First-principles data

r2SCAN predicts that the Ca-Mg-Ag-Ga compound CaMgAgGa in F-43m has a PDOS(EF) of calcium 3d orbitals per eV per atom of Ca of 0.59, a PDOS(EF) of silver 4d orbitals per eV per atom of Ag of 0.072, a PDOS(EF) of gallium 4s orbitals per eV per atom of Ga of 0.022 and a PDOS(EF) of gallium 4p orbitals per eV per atom of Ga of 0.86.
r2SCAN predicts that scandium selenide (Sc₈Se) in P-62m has a PDOS(EF) of scandium 3d orbitals per eV per atom of Sc of 1.09 and a PDOS(EF) of selenium 4p orbitals per eV per atom of Se of 0.057.